rev-vdW-DF2 run on β-Si₃N₄(0001) with surface densities of 6.0 nm⁻² for NH₂ and 6.0 nm⁻² for NH, band of the N-H stretch of weakly hydrogen-bonded NH bonded to two Si (one mode per cell) at the reacting site after the step N-H* + SiH2I2 → N-SiH2I* + HI, 1.5 nm² surface cell (remark: the product may have lower forms) finished: d_avg of the bonds involved in the stretching mode = 1.027 angstrom
r2SCAN+rVV10 run on Q³ α-cristobalite SiO₂(101) surface (4.9 SiOH nm⁻²), band of the Mo-O stretch of O bonded to Mo and Si (mixed with the Si-O stretch of O bonded to Mo and Si; one mode per cell) at the reacting site before the step O-MoCl4* + NH3 → O-MoCl3(NH2)* + HCl (earlier: MoCl5 binds at O-H and loses Cl as HCl), 1.6 nm² surface cell finished: d_avg of the bonds involved in the stretching mode = 1.791 angstrom, bond-parallel Cartesian force constant k_∥ between the two bonded atoms = 28.7 eV/Å², band composition (share of the assigned motion) = 54 %
rev-vdW-DF2 run on Si(001)-2×1 surface without adsorbates, band of the Si-H stretch of SiH bonded to three Si (one mode per cell) at the reacting site after the step SiH2Cl2(g) → SiHCl2* + H* (at the two atoms of one dimer (bare Si and bare Si)), 2.4 nm² surface cell (remark: the product may have lower forms) finished: d_avg of the bonds involved in the stretching mode = 1.505 angstrom
r2SCAN+rVV10 run on (0001)-oriented α-Al₂O₃ with a bare surface, band of the C-H stretch of CH3 bonded to N (the 2nd highest in wavenumber of 3 such; 2 modes per cell) at the reacting site after the step SiMe3(NMe2) → SiMe3* + NMe2*, 1.4 nm² surface cell (remark: the product may have lower forms) finished: d_avg of the bonds involved in the stretching mode = 1.104 angstrom, bond-parallel Cartesian force constant k_∥ between the two bonded atoms = 26.5 eV/Å²